Simulation summary

| Compound | Symmetry | Case | Theory | Remark | Result |
|---|---|---|---|---|---|
| IrFeYSi2 | I-4m2 | (100) facet, 4.0 Å film | DFT (PBEsol) | - | magnetic moment 0.43 μB/atom |
| In2GeS | I-42d | (110) facet, 6.3 Å film | HSE06 hybrid DFT | - | ionization potential 4.99 eV |
| GaAu3Sr2 | Pmm2 | - | r2SCAN meta-GGA | - | density of states within about 0.4 eV of the Fermi level 0.496 states/eV per atom |
| NiY2As2 | P63/mmc | (11-20) facet, 4.0 Å film | HSE03 | - | calculated smallest direct gap 1.073 eV |
| WCo3 | Pmmn | (100) surface, 4.0 Å film | r2SCAN meta-GGA | - | magnetic moment 0.76 μB/atom |
| AlMn2O6 | - | (10-10) slab, about 8 Å thick (on the ordered crystal's own axes) | DFT-LDA | - | density of states within about 0.2 eV of the Fermi level 0.321 states/eV per atom; spin polarisation near the Fermi level 97.26 %; largest spin moment on one atom 2.688 μB |
| Mo3Ru | Pm-3n | neutral Ru vacancy, 32-atom cell, Ru-rich | TM | doubtful: it includes the strain energy of another functional's geometry | formation energy 3.27 eV |
| LuCsTe2 | R-3m | neutral Cs vacancy defect (v(Cs)), 28-atom cell | r2SCAN meta-GGA | - | mean outward shift of the defect site's first shell of neighbours -0.009 Å; largest shift of a host atom 0.150 Å |
| Cr4InAuS8 | F-43m | neutral In on the Cr site (In(Cr)), 28-atom cell, from the pure elements | AM05 | doubtful: it includes the strain energy of another functional's geometry | formation energy 0.44 eV |
| Co5Ru3 | Cmm2 | neutral Co vacancy defect (v(Co)) (next to 8 Co and 4 Ru), 32-atom cell | r2SCAN meta-GGA | - | mean outward shift of the defect site's first shell of neighbours -0.018 Å; largest shift of a host atom 0.066 Å |
| BiCaKI6 | P312 | (11-20) facet, 7.9 Å film | HSE12s | - | electron affinity 3.93 eV |
| Cs2TaF2Br4 | C2/m | (110) surface, 12.2 Å film | BEEF-vdW | - | work function 3.64 eV |